First-principles data

Formula  Symmetry  Method  net magnetization [μB/atom]
Br$_{3}$GeH$_{4}$N  R3m, #160  r2SCAN+D4  0.00
ClSSb  Pnma, #62  HSE06+D3  0.00
TlBiSe2  R-3m  r²SCAN  0.00
LiCdP  Pnma  r²SCAN  0.00
SbSiSe3  R-3  r2SCAN+rVV10  0.00
Ba$_{2}$KO$_{10}$Ta$_{3}$  Amm2, #38  r²SCAN  0.00
BaCdCs$_{2}$Sb$_{2}$  Pmc2$_{1}$, #26  r2SCAN+rVV10  0.00
B$_{3}$C$_{4}$CaN  Amm2, #38  HSE  0.00
CdInPt  P4$_{2}$/mmc, #131  r²SCAN  0.00
MgN$_{3}$SbZn  P2$_{1}$, #4  r2SCAN+rVV10  0.00
AuBaBr  P$\bar{3}$m1, #164  r2SCAN+rVV10  0.00
IrNaSSe  P3m1, #156  r²SCAN  0.00